surface-hydroxylated m-HfO₂(1̄11) (2.3 OH_t and 2.3 OH_br per nm²), surface O atom (bonded to 3 Hf, and to Ti of the adsorbate; 1.2 Å below the adsorbate-free surface's top heavy atom) beside intact adsorbed Ti(OiPr)4, adsorption density 0.57 nm⁻² by r2SCAN ΔSCF on r2SCAN+rVV10 geometries (remark: its lab check passed, but had no case like this) → O 1s binding energy (referenced to the vacuum level of the adsorbate-free surface, calibrated to one measured line) 534.92 eV, O 1s CLS relative to the substrate component -0.28 eV, O 1s XPS shift due to initial-state effects, measured from the substrate's own peak -0.21 eV, final-state component of the O 1s CLS (referenced to the substrate line) -0.07 eV